First-principles data

Compound  Case  Theory  Remark  Absolute height of the 1st of 2 peaks in the oxygen K-edge absorption spectrum [Mb]  O K-edge XANES peak height (absolute cross section, 2nd of 2 peaks) [Mb]
low-density amorphous InGaZnO4 (5.24 g/cm³)  O atom (neighbours Zn at 1.94 Å (which has 4 O), Ga at 1.95 Å (5 O), Zn at 2.04 Å (4 O), In at 2.17 Å (5 O)), melt-quench model no. 2, without defects, 1 eV smearing, energy calibration from the experimental ZnO peak position  LAK with a full core hole on r2SCAN geometries  not checked against measurements; a learned potential made the glass  0.94  0.98